Hf6CN5 (C2/m)
functional: r²SCAN
Hf 5d orbital occupancy per atom: 2.4
Hf 5d-band center vs. EF (occupied states): -4.65 eV
C 2p orbital occupancy per atom: 3.3
C 2p-band center vs. EF (occupied states): -4.42 eV
N 2p orbital occupancy per atom: 4.1
N 2p-band center vs. EF (occupied states): -5.71 eV

Eu2Mn(BO3)2 (C2/m)
functional: r2SCAN+U
B 2p orbital occupancy per atom: 1.0
occupied B 2p band center relative to the valence band maximum: -8.46 eV
O 2p orbital occupancy per atom: 4.9
occupied O 2p band center relative to the valence band maximum: -6.75 eV

CoMnRuTa (No. 216)
functional: r²SCAN
Ru 4d orbital occupancy per atom: 7.4
Ru 4d-band center vs. EF (occupied states): -2.98 eV

La5Si2Te2 (No. 64)
functional: r2SCAN+rVV10
Te 5s orbital occupancy per atom: 1.6
Te 5s-band center vs. EF (occupied states): -12.03 eV
Te 5p orbital occupancy per atom: 4.3
Te 5p-band center vs. EF (occupied states): -3.84 eV

GaGeLaZn2 (No. 44)
functional: r²SCAN
Ge 4p orbital occupancy per atom: 3.2
Ge 4p-band center vs. EF (occupied states): -3.36 eV

Hf3CPN (P-3m1)
functional: r²SCAN
N 2p orbital occupancy per atom: 4.1
N 2p-band center vs. EF (occupied states): -5.68 eV

Cu8S4Te (No. 8)
functional: r²SCAN
S 3p orbital occupancy per atom: 4.9
S 3p-band center vs. EF (occupied states): -3.90 eV

CeCs3F7 (No. 8)
functional: r²SCAN
Cs 5p orbital occupancy per atom: 5.9
occupied Cs 5p band center relative to the valence band maximum: -4.46 eV
Ce 5d orbital occupancy per atom: 1.2
occupied Ce 5d band center relative to the valence band maximum: -1.67 eV
Ce 4f orbital occupancy per atom: 0.8
occupied Ce 4f band center relative to the valence band maximum: -0.72 eV

Co7Ti2 (No. 69)
functional: r²SCAN
Ti 3d orbital occupancy per atom: 2.9
Ti 3d-band center vs. EF (occupied states): -2.31 eV
Co 3d orbital occupancy per atom: 7.8
Co 3d-band center vs. EF (occupied states): -2.83 eV

NaO8Pa2U (No. 22)
functional: r²SCAN
U 5f orbital occupancy per atom: 2.6
occupied U 5f band center relative to the valence band maximum: -2.25 eV
O 2p orbital occupancy per atom: 4.6
occupied O 2p band center relative to the valence band maximum: -3.83 eV

C16H22O2 (No. 2)
functional: r2SCAN+rVV10
C 2p orbital occupancy per atom: 2.9
occupied C 2p band center relative to the valence band maximum: -4.32 eV
H 1s orbital occupancy per atom: 0.7
occupied H 1s band center relative to the valence band maximum: -5.09 eV
O 2p orbital occupancy per atom: 4.8
occupied O 2p band center relative to the valence band maximum: -3.96 eV

C3Cl2La3 (No. 14)
functional: r²SCAN
Cl 3p orbital occupancy per atom: 5.4
Cl 3p-band center vs. EF (occupied states): -5.94 eV

K3Ag3Ta2S8 (C2/c)
functional: r2SCAN+rVV10
K 3p orbital occupancy per atom: 6.0
occupied K 3p band center relative to the valence band maximum: -13.38 eV
Ag 4d orbital occupancy per atom: 9.7
occupied Ag 4d band center relative to the valence band maximum: -3.54 eV
Ta 5d orbital occupancy per atom: 3.8
S 3p orbital occupancy per atom: 4.7

CuGaZn5 (No. 15)
functional: r²SCAN
Cu 3d orbital occupancy per atom: 9.8
Cu 3d-band center vs. EF (occupied states): -3.46 eV
Zn 3d orbital occupancy per atom: 10
Zn 3d-band center vs. EF (occupied states): -7.81 eV
Ga 4s orbital occupancy per atom: 1.4
Ga 4s-band center vs. EF (occupied states): -6.35 eV

Pd3Sb2Y (No. 12)
functional: r²SCAN
Y 4d orbital occupancy per atom: 2.0
Y 4d-band center vs. EF (occupied states): -2.62 eV
Pd 4d orbital occupancy per atom: 9.4
Pd 4d-band center vs. EF (occupied states): -3.38 eV
Sb 5s orbital occupancy per atom: 1.5
Sb 5s-band center vs. EF (occupied states): -10.37 eV

GaNPtSr2 (No. 11)
functional: r²SCAN
N 2p orbital occupancy per atom: 4.5
N 2p-band center vs. EF (occupied states): -2.65 eV